Computed values

Within PBEsol on HSE06 geometries, the Ta–Ca complex (Ta_Hf–Ca_Hf) in monoclinic hafnia (charge 0, spin 1/2, about C1 symmetry, nucleus: Hf with 7 O at 2.02 to 2.36 Å, 2.04 Å from the atom with the most spin) (remark: this charge is never the stable one; the isotropic part lacks core polarization) is found to have an isotropic hyperfine coupling constant of ¹⁷⁷Hf of -17.9 MHz and an axial part (A∥ − A_iso)/2 of the ¹⁷⁷Hf hyperfine tensor of -0.92 MHz.